Compound; Space group; Case; Method; Remark; Result; experiment
TaZr₄N₄; #87; (001) in-plane biaxial strain of +3%; BEEF-vdW; -; atomic volume 14 Å³ per atom; -
TaSrNO₂; #26; [010] axis strained uniaxially by -1%; PBEsol; -; theoretical bandgap 1.0 eV; unstrained TaSrNO2 (perovskite, I4/mcm): optical gap 2.1 eV (powder, from absorption onset wavelength, diffuse reflectance)
Zr₂TiS₅Se; #8; (001) in-plane biaxial strain of -1.5%; r2SCAN+D3(BJ); -; "length of lattice vector a 13.07 angstrom; b-axis lattice constant 3.558 angstrom; lattice constant c 8.639 angstrom; calculated density 4.017 g/cm3; mean nearest-neighbor separation 2.497 angstrom; min. S–1NN distance 2.424 angstrom"; -
Pb3Sn2S2Te3; R3m; -; r2SCAN; -; harmonic average of the effective mass of holes over crystal directions 0.216 m0; -
TaCr3Al2C2; P3m1; -; HSE06; -; atomic volume 12 Å³ per atom; -
AgMo₃O₈; #12; -; PBEsol; doubtful; atomic volume 25 Å³ per atom; -
GaS; #166; (101̄0) in-plane biaxial strain of -2%; r2SCAN+rVV10; -; conduction-band effective mass 0.50 m0; -
Ag₃Ti₂; #129; -; PBEsol; -; net spin moment 0.1 μ_B/atom; -
Au₂TlRbI₄; #23; -; LDA; -; atomic volume 35 Å³ per atom; -
NbCo2Fe; P4/mmm; -; r2SCAN; "not the ground state; doubtful: it relaxed to a cell whose proportions differ from the given one's by over 8%"; E_f -0.1 eV atom⁻¹; -
chi-Co₃W; -; ferromagnetic configuration; PBEsol; -; net spin moment 0.2 μ_B/atom; -
Bi₂CuLiO₂S₂; #115; -; revTPSS; -; median photon energy hν for optical transitions 4.397 eV; -
Ba₅N₄; #64; -; PBEsol; -; theoretical bandgap 0.2 eV; -
TaNiAgAl; F-43m; -; SevenNet-0 (machine-learned potential); without LO-TO splitting; highest phonon wavenumber at q = 0 (without LO–TO splitting) 281 cm^-1; -
Ta₂SrO₆; #123; (001) in-plane biaxial strain of +2%; LDA; doubtful; conduction-band effective mass 0.40 m0; -
CuMnHf₄; #123; -; MS-B86bl; -; "density of states within about 0.2 eV of the Fermi energy 0.944 states/eV per atom; maximum spin magnetic moment on a single atom 0.000 Bohr magnetons"; -
PtMo₇; #123; -; SevenNet-0 (machine-learned potential); without LO-TO splitting; highest phonon wavenumber at q = 0 (without LO–TO splitting) 200 cm^-1; -
Ti3WRu3Co; P4mm; -; PBEsol; -; net spin moment 0.2 μ_B/atom; -
Pb3Mg2S4Se; R3m; -; SCAN; doubtful: it includes the strain energy of another functional's geometry; E_f -1.0 eV atom⁻¹; -
Pb5Sn2Te7; Immm; Immm order with 29% unlike pairs; MACE-MPA-0 (machine-learned potential); -; atomic volume 35 Å³ per atom; -
Ni₂Ti; #227; -; vdW-DF-C09; -; theoretical bandgap 0.0 eV; -
In₂Ag₄Ca₃; #12; [100] axis strained uniaxially by -1.2%; r2SCAN; -; "maximum first-shell bond length around calcium 3.779 angstrom; strain averaged over the two transverse directions 0.397 %"; -
Mo₂ZnMgN₄; #164; [0001] axis strained uniaxially by -2.4%; r2SCAN; -; theoretical minimum vertical band gap 2.057 eV; -
GaHg₂AgS₄; #121; -; vdW-DF3-opt2; doubtful: it includes the strain energy of another functional's geometry; E_f -0.4 eV atom⁻¹; -